cubic ordered Mg0.25Zn0.75Se [P-43m, no. 215], (1 1 0) surface, terminated by MgZnSe2 over Zn2Se2, from the bulk band edges; hybrid DFT (HSE06); electron affinity: 3.7 eV
tetragonal Ag2PdF4 [I4/mmm, no. 139], (1 0 1) surface, terminated by AgF2 over Pd, from the bulk band edges; DFT (r2SCAN); electron affinity: 4.5 eV
orthorhombic La3NS3 [Pnma, no. 62], (1 0 1) surface, terminated by S (out of LaS2) over LaS (out of LaS2) and La, from the bulk band edges; hybrid DFT (HSE06); electron affinity: 3.4 eV
triclinic ordered Sb2Se2.25S0.75 [P-1, no. 2], (0 1 -1) surface, terminated by 2 Se over 2 Se, from the bulk band edges; hybrid DFT (HSE06); electron affinity: 4.5 eV
HoD3-type samarium trihydride, (10-11) surface, terminated by 2 H over H and Sm, from the bulk band edges; DFT (r2SCAN) (remark: 4f levels left out); electron affinity: 4.0 eV
trigonal CaBe2As2 [P-3m1, no. 164], (10-11) surface, terminated by Be over As, from the bulk band edges; hybrid DFT (HSE06); electron affinity: 2.6 eV
trigonal SrSbAsO6 [P312, no. 149], (0001) surface, terminated by a half layer of Sr over 3 O, from the bulk band edges; DFT (r2SCAN); electron affinity: 0.7 eV
BaPr2MnS5 [I4/mcm], (001) surface, ending in half a plane of S over BaMn, from the bulk band edges; hybrid DFT (HSE06) (remark: 4f levels left out); electron affinity: 4.5 eV
rhombohedral potassium hexachlorocadmate [R-3c, no. 167], (01-12) surface, terminated by Cl over K, from the bulk band edges; r2SCAN+rVV10; electron affinity: 3.1 eV
Ca2Nb2O7 [P21], (001) surface, ending in CaO over O, from the bulk band edges; DFT (r2SCAN); electron affinity: 3.0 eV
fergusonite lutetium niobate [C2/c, no. 15], (1 1 0) surface, terminated by LuO over O, from the bulk band edges; DFT (r2SCAN); electron affinity: 1.8 eV
orthorhombic Cd2ZnSe3 [Imm2, no. 44], (1 3 2) surface, terminated by Se over Cd2ZnSe, from the bulk band edges; r2SCAN+rVV10; electron affinity: 4.7 eV
cubic SnV4S8 [F-43m, no. 216], (1 0 0) surface, terminated by 2 S over 2 S and 2 V, from the bulk band edges; hybrid DFT (HSE06); electron affinity: 4.9 eV
beta-iron(II) sulfate, (0 1 1) surface, terminated by a half layer of FeO2 over O, from the bulk band edges; hybrid DFT (HSE06); electron affinity: 3.2 eV
marcasite iron ditelluride, (1 0 0) surface, terminated by Te over Fe, from the bulk band edges; hybrid DFT (HSE06); electron affinity: 4.2 eV
orthorhombic samarium(III) bromide [Cmcm, no. 63], (0 1 0) surface, terminated by Br over 2 Br, from the bulk band edges; hybrid DFT (HSE06) (remark: 4f levels left out); electron affinity: 3.8 eV
orthorhombic strontium hexafluorozirconate [Cmme, no. 67], (1 1 1) surface, terminated by F (out of SrF) over F, F, Sr (out of SrF) and ZrF, from the bulk band edges; hybrid DFT (HSE06); electron affinity: 2.0 eV
tetragonal Ba2TmCu3O6 [P4/mmm, no. 123], (1 0 1) surface, terminated by CuO over Ba, from the bulk band edges; DFT (r2SCAN) (remark: 4f levels left out); electron affinity: 3.5 eV
orthorhombic potassium difluorophosphate [Pnma, no. 62], (1 0 0) surface, terminated by a half layer of F over K, from the bulk band edges; DFT (r2SCAN); electron affinity: 1.2 eV
Ba2ZnAsN [P21/m], (10-1) surface, ending in As over Ba, from the bulk band edges; hybrid DFT (HSE06); electron affinity: 2.0 eV
Ba2CaWO6 [I4/m], (110) surface, ending in O over 2 Ba, from the bulk band edges; DFT (r2SCAN); electron affinity: 1.1 eV
tetragonal BaZnAsF [P4/nmm, no. 129], (1 0 1) surface, terminated by As over ZnF, from the bulk band edges; hybrid DFT (HSE06); electron affinity: 3.4 eV
Rb3NaTiO4 [P21/c], (001) surface, ending in Rb over O, Rb and RbNa, from the bulk band edges; DFT (r2SCAN); electron affinity: -0.4 eV
Sn2TeSe3 [Pm], (20-1) surface, ending in Se over Sn and Te, from the bulk band edges; r2SCAN+rVV10; electron affinity: 5.3 eV
Ba4Zr3TiO12 [I4mm], (100) surface, ending in Zr3TiO8 over Ba4O4, from the bulk band edges; hybrid DFT (HSE06); electron affinity: 2.4 eV
monoclinic Ba2Mg2P3 [C2/m, no. 12], (0 0 1) surface, terminated by P over Ba, from the bulk band edges; r2SCAN+rVV10; electron affinity: 2.4 eV
Na2CuAs [Cmcm], (100) surface, ending in Na over CuAs, from the bulk band edges; hybrid DFT (HSE06); electron affinity: 1.4 eV
MgZn7O8 [P3m1], (11-20) surface, ending in MgZn3O4 over Zn4O4, from the bulk band edges; hybrid DFT (HSE06); electron affinity: 3.9 eV
orthorhombic ordered In0.2Al0.8Sb [Imm2, no. 44], (0 1 0) surface, terminated by AlSb over AlSb, AlSb and InSb, from the bulk band edges; hybrid DFT (HSE06); electron affinity: 3.5 eV
monoclinic PdGeSeS2 [C2/m, no. 12], (0 0 1) surface, terminated by S over Ge, from the bulk band edges; hybrid DFT (HSE06); electron affinity: 4.5 eV
β-strontium cyanamide, (01-12) surface, terminated by N over SrC, from the bulk band edges; DFT (r2SCAN); electron affinity: 1.1 eV
hexagonal RbPbIO6 [P6_322, no. 182], (10-12) surface, terminated by O over O and 2 O, from the bulk band edges; hybrid DFT (HSE06); electron affinity: 5.4 eV